Calculated properties

Within r²SCAN-L, Sn on the Al site in Sc3RhAl3Si2 in P-62m, hexagonal (site fraction 1/9) is found to have a density of states N(E) averaged over approximately EF ± 0.4 eV of 0.386 states/eV per atom. Within HSE06, a neutral La interstitial in LaNi3Cu2 in P6/mmm, hexagonal (36-atom supercell) is found to have a density of states N(E) averaged over approximately EF ± 0.4 eV of 0.311 states/eV per atom. A neutral Pd-on-Fe antisite defect in Fe2Pd in Fd-3m, cubic (24-atom supercell) was studied in rMS-RPBEl, where its density of states N(E) averaged over approximately EF ± 0.4 eV equals 0.655 states/eV per atom, its degree of spin polarisation around EF equals -31.59 %, its total spin magnetic moment of the cell equals 43.99 Bohr magnetons and its maximum local spin moment equals 2.842 Bohr magnetons. Mg7Sc in Fm-3m, cubic was studied in optPBE-vdW, where its density of states N(E) averaged over approximately EF ± 0.4 eV equals 0.748 states/eV per atom.